{"compound": "hexagonal GaN", "system": "iron interstitial (Feᵢ), charge +3, spin 5/2, about C3v symmetry, nucleus: Fe with 3 N at 1.94 Å and 6 Ga at 2.43 to 2.54 Å, part of the defect and with the most spin", "method": "DFT-HSE06", "remark": "transition-metal guests' couplings missed their lab check; the orbital term is left out, and may be large", "A_iso(⁵⁷Fe) [MHz]": -14.0, "anisotropic ⁵⁷Fe hyperfine coupling constant b (A∥ = a + 2b) [MHz]": -0.46}